DFT results

| formula | symmetry | system | theory | result |
|---|---|---|---|---|
| Ti$_3$Mo$_{13}$ | Amm2 | - | r2SCAN | E$_f$ -0.10 eV atom⁻¹ |
| BaLaIn$_4$ | Pmma | - | r2SCAN | magnetic moment per atom 0.00 μB per atom |
| Ba$_3$GaTiN$_4$ | P2$_1$/c | - | r2SCAN | magnetic moment per atom 0.00 μB per atom |
| TiVS$_2$ | P$\bar{3}$m1 | - | r2SCAN | E$_f$ -1.42 eV atom⁻¹ |
| CuIn$_2$GeO$_6$ | Pnma | - | r2SCAN+rVV10 | density ρ 6.74 g/cm^3; energy above the convex hull of competing phases 25 meV per atom; crystal binding energy relative to isolated atoms 4.73 eV atom⁻¹ |
| Mn$_2$CoBe | P4$_2$/mnm | - | r2SCAN | maximum spin polarization of the current over all directions 64 %; largest altermagnetic splitting between spin-up and spin-down bands 0.59 eV; average altermagnetic spin splitting 0.045 eV; stabilization energy of the best altermagnetic state over the best non-altermagnetic state 44.2 meV per magnetic atom |
| Y2CuC | C2/m | no spin | r2SCAN | density ρ 5.31 g/cm^3; crystal binding energy relative to isolated atoms 5.22 eV atom⁻¹; DOS(E$_F$) 0.607 per eV per atom |
| SrSc$_2$SiO$_6$ | P$\bar{1}$ | - | r2SCAN | magnetic moment per atom 0.00 μB per atom |
| V$_3$FeNi$_2$Si$_3$ | Amm2 | - | r2SCAN | E$_f$ -0.53 eV atom⁻¹ |
| KCo$_3$Os$_4$O$_{12}$(310) surface | Im$\bar{3}$ | - | r2SCAN | surface formation energy 1.17 J/m² |
| Os$_2$FeSi | Fm$\bar{3}$m | - | r2SCAN | magnetic moment per atom 1.01 μB per atom |
| Mn$_5$C$_2$ | C2/c | double counting: fixed, bands: r2scan, kelvin: 600 | r2SCAN+DMFT at 600 K with a fixed double counting | magnetic-ion contribution to the states at the poorer edge of the DMFT gap (0 if there is no gap or a wide band sets it) 0.00 % |
| LaCo$_2$(112) surface | I4$_1$/amd | - | r2SCAN | surface formation energy 1.12 J/m² |
| ZnCo$_3$O$_4$ | I$\bar{4}$2m | - | r2SCAN+U | shear modulus 38 GPa; Young's modulus 104 GPa |
| Mo$_{25}$Ge$_2$Si$_8$ | I4$_1$/amd | treated as non-magnetic | r2SCAN | density ρ 9.01 g/cm^3; crystal binding energy relative to isolated atoms 5.54 eV atom⁻¹; DOS(E$_F$) 0.455 per eV per atom |
| Lu$_4$O$_5$ | C2 | - | r2SCAN | E$_f$ -3.51 eV atom⁻¹ |
| InGaO$_2$ | I4/mmm | - | r2SCAN | magnetic moment per atom 0.00 μB per atom |
| Ta$_4$N | C2/m | compare: mixture | BEEF-vdW against the same mixture relaxed again | reaction energy for formation from competing phases with the BEEF-vdW functional 4 meV per atom |
| GeRuO$_4$ | P$\bar{4}$2$_1$m | - | r2SCAN | E$_f$ -1.50 eV atom⁻¹ |
| FeNiAs(001) surface | P4/nmm | - | PBEsol | work function φ 4.49 eV |
| NbPdZn$_2$ | P4mm | - | r2SCAN | magnetic moment per atom 0.00 μB per atom |
| TiWS4 | P21/m | - | r2SCAN+rVV10 | E$_f$ -1.10 eV atom⁻¹ |
| BP$_3$N$_6$ | C2 | - | r2SCAN | compression modulus 163 GPa |
| NbCo$_3$P$_2$ | Pm | - | r2SCAN+rVV10 | E$_f$ -0.71 eV atom⁻¹ |